Formula	Case	Theory	Remark	Energy of the highest point on the proposed path relative to the reactants adsorbed separately [eV]
the reaction hfac* + CH3CH2OH* → Hhfac* + CH3CH2O* on Ru(0001)	Hhfac: hexafluoroacetylacetone (enol), hfac: hexafluoroacetylacetonate	RPBE//rev-vdW-DF2	a lower minimum lies just before the saddle; no saddle was found on the path	0.27
surface reaction MoI₂(ads) + H(ads) → MoI(ads) + HI(ads) on Mo(111)	-	RPBE//rev-vdW-DF2	a much lower path may exist; no saddle was found on the path	2.83
surface reaction Al(CH₃CH(CH₂)CH₃)3(ads) + RhF₆(ads) → Al(CH₃CH(CH₂)CH₃)3F(ads) + RhF₅(ads) on Al/Rh-terminated RhAl(110)	-	rev-vdW-DF2	this method missed its lab check; no saddle, as the path falls straight to the products; further bonds break past the saddle; the top lies below the separated reactants or products	-2.06